First-principles data

Task: estimate the at 532 nm, r2SCAN carried to HSE06's gap by Miller's rule result for Ga(NH<sub>3</sub>)F<sub>3</sub> [Aem2].
Answer: second-order nonlinear coefficient d at 532 nm for identically polarised fields, maximised over direction 0.47 pm/V, Kurtz–Perry effective NLO coefficient d<sub>KP</sub> at a fundamental wavelength of 532 nm 0.39 pm/V, NLO FOM d²/n³ (phase-matched, 532 nm) 0.00 pm²/V² and maximum phase-matched effective nonlinear coefficient at 532 nm 0.00 pm/V